Computed values

CaRuO2S in P4/mmm, tetragonal; WC; density of electronic states g(E) within roughly 0.2 eV on either side of the Fermi level 0.529 states/eV per atom